Computed values

## Rb2ZrCl4Br2 (I4/m)
GAM results
average high-frequency dielectric constant: 2.903
orientationally averaged refractive index in the long-wavelength limit: 1.704
refractive index difference n_e − n_o: 0.060

## Ag5Hg4P8Cl5 (C2/m), neutral Cu interstitial, 44-atom cell
HSE results
theoretical maximum gap around the Fermi energy: 1.494 eV
theoretical energy gap between occupied and unoccupied states: 0.000 eV

## ordered Hg0.75Zn0.25Se (I-42m, tetragonal)
HSE results
theoretical maximum gap around the Fermi energy: 0.381 eV
theoretical energy gap between occupied and unoccupied states: 0.381 eV

## Al2CuAgTe4 (I-42m, tetragonal)
PET-OMat-S (machine-learned potential) results
modulus of rigidity (Hill average): 17.26 GPa
Hill-averaged Young's modulus: 46.04 GPa
single-crystal elastic constant C11: 60.03 GPa
single-crystal elastic constant C12: 41.09 GPa
single-crystal elastic constant C13: 37.75 GPa
single-crystal elastic constant C33: 62.49 GPa

## CuAgK2F6 (I4/mmm, tetragonal), He_i (q = 0), 30-site supercell
r²SCAN results
average DOS within approximately ±0.4 eV of the Fermi level: 0.317 states/eV per atom

## InLa2Ge (Amm2, orthorhombic)
HISS results
theoretical energy gap: 0.00 eV

## ordered PbSnSe0.5Te1.5 (R-3m, rhombohedral), V_Se (q = 0), 32-site supercell
r²SCAN results
average outward displacement of the defect's nearest neighbors: -0.057 Å
maximum host-atom displacement: 0.095 Å

## Ni6In2N (Fm-3m), (111) surface, 17.3 Å film
HSE results
vacuum work function: 4.89 eV

## Mg2AgGaS4 (I-42m)
r2SCAN+rVV10 results
hole eff. mass (directional harmonic avg.): 1.963 m₀
median optical transition energy: 7.018 eV

## ordered Mg0.75Zn0.25O (C2/c, monoclinic), Li_Mg (site 2 of 2), 1 in every 12 substituted
r2SCAN+D3(BJ)-ATM results
remark: doubtful: it includes the strain energy of another functional's geometry
substitution energy: 3.36 eV

## Ta3Nb3W4Mo2 (I4/mmm)
LAK results
average DOS within approximately ±0.4 eV of the Fermi level: 0.743 states/eV per atom

## CsHS2O7 (P-1, triclinic)
HSE results
theoretical maximum gap around the Fermi energy: 7.436 eV
theoretical energy gap between occupied and unoccupied states: 7.436 eV

## AlNbO4 (aluminum orthoniobate) (I41md, tetragonal)
GGA-PBEsol results
theoretical maximum gap around the Fermi energy: 2.101 eV
theoretical energy gap between occupied and unoccupied states: 2.101 eV

## KCuO2 (potassium cuprate(III)) (Cmcm, orthorhombic), (100) surface plane, 8.9 Å thick layer
HSEsol results
theoretical smallest direct gap: 2.825 eV

## AgYCaS3 (P21/m, monoclinic), (100) surface plane, 7.3 Å thick layer
HSE results
E_vac − E_VBM: 5.47 eV

## NiCo2Y3 (P4/mmm, tetragonal), (110) surface plane, 4.7 Å thick layer
HSE results
theoretical energy gap: 0.00 eV

## Ga2Pt9Ta (P4/mmm, tetragonal), V_Pt (q = 0) (site 1 of 4), 24-site supercell
HISS results
average DOS within approximately ±0.4 eV of the Fermi level: 0.327 states/eV per atom

## InTl2ScBr6 (R3, rhombohedral), Se_Br (site 2 of 2), 1 in every 18 substituted
GGA-PBEsol results
remark: doubtful: the moment doesn't fit the electron count, so bands are partly filled on this k-mesh
M_tot per cell: 0.778 Bohr magnetons
largest local magnetic moment (spin contribution): 0.184 Bohr magnetons

## Al2ScN3 (Cm, monoclinic), V_N (q = 0) (site 1 of 6), 36-site supercell
r²SCAN results
average outward displacement of the defect's nearest neighbors: -0.073 Å
maximum host-atom displacement: 0.102 Å

## V3Mo2Cr4 (P-3m1), (10-10) surface, 7.2 Å film
HSE results
theoretical energy gap: 0.00 eV

## Mg3Pt12Ge (P4/mmm), neutral Pt vacancy (site 3 of 5), 32-atom cell, from the pure elements
r²SCAN results
energy of formation: 1.68 eV

## SrBa2Cl6 (Immm, orthorhombic)
GGA-PBEsol results
Θ_D (elastic): 209.2 K

## RbAuZnS2 (C2/m), Br substituting for S, 1 in 12
GW (G0W0 from r2SCAN) results
theoretical energy gap between occupied and unoccupied states: 1.199 eV

## ScTe (scandium monotelluride) (P63/mmc, hexagonal), (11-20) surface plane, 10.2 Å thick layer
SevenNet-l3i5 (machine-learned potential) results
specific surface energy: 0.52 J/m2